Within r²SCAN+rVV10, YRuGaSb3 (space group I4/mmm, No. 139) is found to have a total DOS at the Fermi energy of 0.27 per eV per atom.
CuFeVO5 (space group C2/c) was studied in r2SCAN, where its largest altermagnetic band splitting equals 0.39 eV, its average AM spin splitting equals 0.078 eV and its energy by which the lowest altermagnetic ordering is favored over its best non-AM competitor equals 18.4 meV per magnetic atom.
Within r2SCAN, Ba2CuO2(BO3) (space group I-42m, No. 121) is found to have a heat of formation of -2.3 eV per atom.
PrNiGe3 (101) (space group Cmmm, No. 65) (nonmagnetic calculation) was studied in r2SCAN, where its E_surf equals 1.2 J m⁻².